When SrMgCuBi2 in No. 156 is calculated with GGA-PBE, the formation energy from the elements is -0.3 eV per atom.
When CuAu-ordered AlGaN2 is calculated with PBE+D3(BJ), the mean atomic volume is 11 A^3/atom.